compound, symmetry, system, functional, electron affinity (EA) [eV]
rhombohedral scandium sulfide Sc₂S₃ (101̄0) surface, No. 167, 5.5 Å thick film, HSE06, 4.53
rhombohedral Ge₄S₂SeTe (112̄0) surface, No. 160, 9.8 Å thick film, HSE06, 3.91
orthorhombic barium sulfide BaS₃ (010) surface, No. 41, 8.6 Å thick film, r²SCAN, 3.11
tetragonal In₂GeS (110) surface, No. 122, 6.3 Å thick film, sX-LDA, 4.31
magnesium zinc oxide Mg₂ZnO₃, -, "thin (001)-oriented layer, ~13 Å thick ({100} of the parent cubic lattice)", LDA, 3.86
monoclinic YClBr₂, No. 12, "two-dimensional structure, 2L", r2SCAN+D3(BJ), 3.36
orthorhombic CdHg₂STe₂ (100) surface, No. 44, 4.5 Å thick film, HISS+SOC, 3.81
SrBiSe2F, P4/nmm, "sheet, 1 layer", r2SCAN+D4, 4.36
lithium tin bismuth telluride LiSn₃BiTe₅, -, "thin (112̄0)-oriented layer, roughly 9 angstroms thick, using the ordered phase's crystallographic axes, outermost tin atoms replaced by lead", PBEsol+D3(BJ), 3.75
monoclinic ordered SrS₀.₈Se₀.₂ (100) surface, No. 12, 12.3 Å thick film, PBEsol, 2.53
orthorhombic silver sulfide Ag₂S₃ (010) surface, No. 43, 12.3 Å thick film, vdW-DF2, 4.65
rhombohedral indium chromium oxide InCrO₃ (101̄1) surface, No. 148, 8.6 Å thick film, HSE06, 4.21